Formula	Symmetry	Case	Functional	Remark	Surface energy per unit area [J m-2]
tetragonal ScAuAg (110)	P4/mmm, tetragonal	t_film = 5.0 Å	PBEsol	-	1.24
orthorhombic Sc2InAl2N5 (010)	Imm2, orthorhombic	t_film = 8.8 Å	optPBE-vdW	doubtful: it includes the strain energy of another functional's geometry	1.03
tetragonal RbAgC2 (110)	P4/mmm, tetragonal	t_film = 15.8 Å	PET-OMat-S (machine-learned potential)	-	0.09
ZrPtCuAl	F-43m	(110) surface, 8.9 Å film	r2SCAN	-	1.72
SrSnO3	Cmcm	(110) surface, 12.2 Å film	AM05	doubtful: it includes the strain energy of another functional's geometry	1.09
tetragonal Ta2MoPd (110)	P4/mmm, tetragonal	t_film = 6.9 Å	r²SCAN+SOC	-	2.40
orthorhombic Zr3Fe (100)	Cmcm, orthorhombic	t_film = 8.1 Å	HSE06	doubtful: it includes the strain energy of another functional's geometry	1.13
Ti3Ir2Zn3	P-62m	(10-10) surface, 6.0 Å film	r2SCAN	-	2.34